Calculated properties

FrK3I4 in Cmmm was studied in r2SCAN+D3(BJ)-ATM (remark: without LO-TO splitting), where its maximum zone-center phonon frequency (no LO-TO splitting) equals 123 1/cm.

Within PET-MAD-S 1.6 (machine-learned potential), Fr3Cs3H2Br4 in C2/m, #12 is found to have a mean atomic volume of 44.2 Å³/atom.

Within SevenNet-0 (machine-learned potential), NiZnSi in Pmmm, #47 is found to have a wavenumber of the lowest-lying optical phonon at the Brillouin zone centre (negative if imaginary) of 24.26 1/cm.

Within r2SCAN meta-GGA, MgCd3ZnTe5 in R3m, #160 (remark: without LO-TO splitting) is found to have a maximum zone-center phonon frequency (no LO-TO splitting) of 269 1/cm.

ScTiIrGa in P4mm was studied in vdW-DF, where its E_f equals -0.71 eV atom⁻¹.

Within GGA-PBEsol, AgAlIn2 in Amm2 is found to have an average DOS within approximately ±0.2 eV of the Fermi level of 0.382 states/eV per atom, an average v_F of 10.97 10⁵ m/s, a modulus of rigidity (Hill average) of 14.48 GPa, a Hill-averaged Young's modulus of 40.14 GPa, an intraband plasma frequency ω_p (isotropic average) of 8.046 eV and a directionally averaged resistivity–mean free path product of 9.414 10⁻¹⁶ Ω m².

BaSrH3I in C2/m, #12 was studied in GGA-PBEsol, where its incompressibility equals 33 GPa.

AgCuAl6 in P4/mmm was studied in GGA-PBEsol, where its wavenumber of the lowest-lying optical phonon at the Brillouin zone centre (negative if imaginary) equals 81.79 1/cm, its phonon-limited basal-plane resistivity at 300 K equals 6.933 uOhm cm, its phonon-limited resistivity along the c axis at 300 K equals 6.216 uOhm cm, its electron-phonon mass enhancement parameter λ equals 0.530 and its conduction-electron mean free path at 300 K equals 10.41 nm.

Within r2SCAN meta-GGA, MgYIr2Ga2 in P-3m1, #164 is found to have a phonon-limited basal-plane resistivity at 300 K of 15.74 uOhm cm, a phonon-limited resistivity along the c axis at 300 K of 85.45 uOhm cm, an electron-phonon mass enhancement parameter λ of 0.281 and a conduction-electron mean free path at 300 K of 11.97 nm.

Within r2SCAN+rVV10, Zr3Bi2 in R-3m, #166 is found to have an average DOS within approximately ±0.2 eV of the Fermi level of 0.733 states/eV per atom.

Ta6CN5 in P-31m was studied in GGA-PBEsol, where its elastic constant C33 equals 692.5 GPa, its elastic constant C44 equals 206.9 GPa, its polycrystalline Poisson's ratio ν (Hill average) equals 0.248, its longitudinal sound velocity v_l (polycrystalline) equals 6.500 km s⁻¹, its polycrystalline shear wave velocity equals 3.764 km s⁻¹ and its θ_D from elastic constants equals 568.0 K.

Within HSE06 hybrid DFT, RbOsF6 in R-3m, #166 is found to have a calculated band-gap energy of 3.66 eV.